Calculated properties

crystal, symmetry, case, functional, remark, substitution energy [eV]
AlSnV₆, Pm3̄, "silicon at the aluminum position (Si_Al), 1/4 substitution", DFT (r2SCAN), -, -1.35
Hf₄NbS₁₀, C2/m, "phosphorus at the sulfur position (P_S) (site 3 of 5), 1/30 substitution", r²SCAN+D3(BJ)-ATM, "doubtful: the cells may differ in a second way, such as a distortion that only some of them made, so their differences needn't come from the stated change", 1.66
Ag₅Sn₂, P1̄, "gold at the silver position (Au_Ag) (next to 8 Ag and 4 Sn), 1/20 substitution", r²SCAN+SOC, doubtful: it includes the strain energy of another functional's geometry, -0.17
NbMoN, P3m1, "Pb substituting for Nb, 1 in 9", DFT (LDA), doubtful: it includes the strain energy of another functional's geometry, 3.60
Ag₃Ga₈Y₃, C2/m, "zirconium at the yttrium position (Zr_Y) (17-fold site), 1/6 substitution", DFT (r2SCAN), -, 1.22
Ge₄HfNi₆, P6̄m2, "gold at the nickel position (Au_Ni) (11-fold site), 1/18 substitution", MACE-MPA-0 (machine-learned potential), -, 1.23
C15 Co₂Zr, Fd3̄m, "yttrium at the zirconium position (Y_Zr), 1/8 substitution", DFT-PBEsol, -, 0.67
chalcopyrite AgInTe₂, -, "rhenium at the silver position (Re_Ag), 1/10 substitution", mBEEF, doubtful: it includes the strain energy of another functional's geometry, 4.17
HfNbS₈Sn₂, P3m1, "antimony at the tin position (Sb_Sn) (site 2 of 2), 1/6 substitution", DFT-PBEsol, doubtful: it includes the strain energy of another functional's geometry, 0.93
LaO₆RuSb, P312, "chromium at the ruthenium position (Cr_Ru), 1/6 substitution", r²SCAN+rVV10, -, -3.74
InGa2AlAs4, Pm, "Ge substituting for Ga (site 2 of 2), 1 in 8", DFT (r2SCAN), doubtful, 1.38
HfN₄NbZr₂, P2/m, "chlorine at the nitrogen position (Cl_N) (next to 2 Hf, 1 Nb and 3 Zr), 1/16 substitution", DFT-PBEsol, doubtful: two programs disagree under PBEsol, 4.34
GaInSSe, C2/m, "lead at the gallium position (Pb_Ga), 1/6 substitution", PET-OMat-S (machine-learned potential), doubtful: it includes the strain energy of another functional's geometry, 0.89
AuBiO₆Sr₂, C2/m, "yttrium at the strontium position (Y_Sr), 1/10 substitution", hybrid DFT (HSE06), doubtful: it includes the strain energy of another functional's geometry, -1.41
CuCo2As2O8, P-1, "P substituting for As, 1 in 8", DFT-PBEsol, -, -3.62
Nb4Al2CN, P-3m1, "Ta substituting for Nb (next to 3 C), 1 in 16", DFT (LDA), doubtful: it includes the strain energy of another functional's geometry, -0.04
Al₄Ca₂IrPt₃, C222, "tin at the aluminum position (Sn_Al) (site 1 of 3), 1/12 substitution", DFT (LDA), doubtful: it includes the strain energy of another functional's geometry, 0.79
BaCoO₇P₂, P1̄, "germanium at the phosphorus position (Ge_P) (site 1 of 2), 1/12 substitution", hybrid DFT (HSE06), doubtful: it includes the strain energy of another functional's geometry, 4.98
AuSbTe₂, Cmmm, "bismuth at the tellurium position (Bi_Te), 1/16 substitution", DFT-PBEsol, doubtful, 0.04
Al₅As₅In₂P₂, R3m, "silicon at the arsenic position (Si_As) (site 1 of 5), 1/20 substitution", hybrid DFT (HSE06), -, 2.56
Al₈TaTi₃, Amm2, "silver at the titanium position (Ag_Ti) (site 1 of 3), 1/9 substitution", PET-MAD-S 1.6 (machine-learned potential), -, 1.83
AsGa₂Sb, Pmn2₁, "aluminum at the gallium position (Al_Ga) (site 3 of 4), 1/16 substitution", r²SCAN+D3(BJ)-ATM, -, -0.15
KDP-type AsH₆NO₄, -, "tungsten at the arsenic position (W_As), 1/4 substitution", DFT (r2SCAN), doubtful: the cell's symmetry or starting geometry may have kept it from a lower structure, -1.49
PuBi, Fm-3m, "W substituting for Pu, 1 in 16", DFT (r2SCAN), doubtful: it includes the strain energy of another functional's geometry, 4.65